RhPt$_2$Zn in Cmmm, (001) biaxial strain, ε = -1.5% | DFT-HSE06 | calculated energy band gap 0.00 eV
C2SiGe3 in Cm | DFT-r2SCAN | calculated energy band gap 0.00 eV
MgZn4S5 in I-4m2 | DFT-r2SCAN | calculated energy band gap 2.89 eV
WCu$_3$ in Pmm2 | r²SCAN+D3(BJ)-ATM | calculated energy band gap 0.00 eV
ZrInAl$_2$ in P4/mmm | DFT-HSE06 | calculated energy band gap 0.00 eV
HfZrMoCu in P4mm | DFT-HSE06 | calculated energy band gap 0.00 eV
NbIr3 in Pm-3m, +3% uniaxial strain along [110], other dimensions held | DFT-r2SCAN | calculated energy band gap 0.00 eV
TaRuN$_2$ in P321 | DFT-r2SCAN | calculated energy band gap 0.00 eV
YAg$_2$Si$_2$ in I4/mmm | optB88-vdW | calculated energy band gap 0.00 eV
MgLaCuZn in F$\bar{4}$3m | DFT-HSE06 | calculated energy band gap 0.00 eV
ordered NaGaS$_{1.5}$Se$_{0.5}$ in R3m, constrained to the In$_2$Ga$_2$S$_3$Se lattice | DFT-r2SCAN | calculated energy band gap 0.00 eV
SrAl$_2$C$_2$ in P$\bar{3}$m1 | rSCAN | calculated energy band gap 0.71 eV
ordered SrPdSb$_{0.25}$As$_{0.75}$ in Imm2 | DFT-HSE06 | calculated energy band gap 0.00 eV
2H-SiC in P6$_3$mc, +6.75% shear deformation between [11$\bar{2}$0] and [1$\bar{1}$00] | GFN1-xTB (tight binding) | calculated energy band gap 2.52 eV; vs observed: unstrained SiC (2H, P63mc): band gap = 3.2 eV
MoSeTe in Pm | HSE06+D3(BJ) | calculated energy band gap 1.10 eV
In$_2$TiCl$_6$ in C2/m | DFT-HSE06 | calculated energy band gap 1.96 eV
Ti3Sb in Pm-3n | HISS | calculated energy band gap 0.00 eV; vs observed: band gap = 0 eV (A15, a metal, no gap)
NaLuSb$_2$O$_6$ in R3, constrained to the NaLuBi$_2$O$_6$ lattice | HISS | calculated energy band gap 3.16 eV
AgPbInS$_3$ in Cm | optB88-vdW+U | calculated energy band gap 1.40 eV
Ca$_2$BeN$_2$ in I4/mmm | DFT-PBEsol | calculated energy band gap 1.00 eV
GeAsSe in Pnna, uniaxially strained by +1.5% along [010] | HSE06+D3(BJ) | calculated energy band gap 2.33 eV
ZrPd2 in I4/mmm, on the lattice of TiPd2 | DFT-PBEsol | calculated energy band gap 0.00 eV
ZnPSe in Pmn2$_1$, constrained to the CoPSe lattice | DFT-HSE06 | calculated energy band gap 0.00 eV
TiNi$_2$ in Fd$\bar{3}$m | HSEsol | calculated energy band gap 0.00 eV